Simulation summary

rutile GeO₂; DD-RSH-CAM with spin-orbit coupling; computed band gap 5.13 eV; vs measured: band gap = 4.68 eV (rutile)
hexagonal WSiP₃ (space group P6₃/mmc, hexagonal); HSE; computed band gap 0.83 eV
monoclinic Ag₃Rb₁₁O₅ (space group C2/m, monoclinic); r²SCAN+rVV10; shear modulus 11 GPa; Young's modulus 30 GPa
rhombohedral Ag₈SF₆ (space group R3̄, rhombohedral); HSE06 with spin-orbit coupling where it matters, over all directions; mean electron mass 0.41 m_e